First-principles data

When N1 O2 Sr1 Ta1 (space group Ima2, #46) is calculated with r2SCAN, the mean atomic volume is 13.2 Å3/atom.

When Au1 Bi2 Cd7 Pd8 (space group C2, #5) is calculated with PBEsol, the mean atomic volume is 17.7 Å3/atom.

We ran PET-MAD-S 1.6 (machine-learned potential) on La3ZnIn2 (space group P-3m1) and found that its mean atomic volume is 29.3 Å3/atom.

We ran r2SCAN+rVV10 on In1 Sb1 Sn2 Te5 (space group P2₁, #4) and found that its mean atomic volume is 33.2 Å3/atom.

We ran r2SCAN on Br1 Cl2 I1 Pd1 Rb2 (space group Amm2, #38) and found that its mean atomic volume is 35.9 Å3/atom.

When Br2 Cl4 Cs2 Nb1 (space group I4/mmm, #139) is calculated with SG4, the mean atomic volume is 32.3 Å3/atom.

When Ni2AlSi2Ge (space group P21) is calculated with HSE06, the mean atomic volume is 13.3 Å3/atom.

When Bi3SbSe8 (space group P1) is calculated with rev-vdW-DF2, the mean atomic volume is 29.2 Å3/atom.

When Co4 Rh3 Ti1 (space group Pmm2, #25) is calculated with PBEsol, the mean atomic volume is 12.2 Å3/atom.

When TiMo3 (space group Fm-3m) is calculated with AM05, the mean atomic volume is 15.1 Å3/atom.

When Ca2 F2 S1 (space group P3̄m1, #164) is calculated with HSE06, the mean atomic volume is 17.4 Å3/atom.

We ran PET-OMat-S (machine-learned potential) on As1 Cr6 N2 P1 (space group I4̄2m, #121) and found that its mean atomic volume is 10.9 Å3/atom.

We ran MACE-MPA-0 (machine-learned potential) on FeAl6 (space group Cmcm) and found that its mean atomic volume is 14.8 Å3/atom.

We ran PBEsol on Au4In3Sb3 (space group P3m1) and found that its mean atomic volume is 23.6 Å3/atom.

When HfTi3Ir2Al16 (space group I4mm) is calculated with PET-OMat-S (machine-learned potential), the mean atomic volume is 16.5 Å3/atom.

We ran PBEsol on Ge2SnSiO8 (space group P-1) and found that its mean atomic volume is 9.7 Å3/atom.